With LDA, we obtain for substitutional Pd on the Au site (PdAu) (11-fold site) in ZrAu3Al2 (space group P63/mmc) (1 of 18 replaced) a DOS near E_F (about ±0.4 eV) of 0.423 states/eV per atom.
With PET-OMat-S (machine-learned potential), we obtain for substitutional Sb on the Al site (SbAl) (site 1 of 3) in WAl5 (space group P6322) (1 of 30 replaced) a substitution energy of 1.8 eV.
With HSE06, we obtain for the (110) surface of Co3Al (space group Fm-3m) (5.9 Å thick layer) (remark: doubtful) a vacuum work function of 4.5 eV.
With r2SCAN, we obtain for the (11-20) surface of VFe4AlSi2 (space group R-3m) (7.8 Å thick layer) (remark: doubtful) an avg. NN distance r_NN of 2.357 Å, a distance between the top and bottom atomic planes of the slab of 6.158 Å and a min. internuclear distance of 2.312 Å.
With PBEsol, we obtain for a neutral Sr vacancy in Sr2Au4AlSn3 (space group P-4m2) (30-atom cell) a DOS near E_F (about ±0.4 eV) of 0.430 states/eV per atom.
Calculations on substitutional vanadium on the Sr site in Sr2SnO4 (strontium orthostannate) (space group Cmce) (25% V doping) with WC yield a calculated E_LUMO − E_HOMO of 0.495 eV.
With SevenNet-l3i5 (machine-learned potential), we obtain for the (001) surface of Hf2O (space group Pnnm) (7.9 Å film) a surface energy σ of 0.7 J m-2.
With rev-vdW-DF2, we obtain for As substituting for S (site 2 of 2) in Hf5S4Se6 (space group P-1) (1 in 8) a substitution energy of 2.6 eV.